First-principles data

With DFT-LDA, we obtain for TiTaC2 (space group P2/m, monoclinic) an average DOS within approximately ±0.4 eV of the Fermi level of 0.296 states/eV per atom.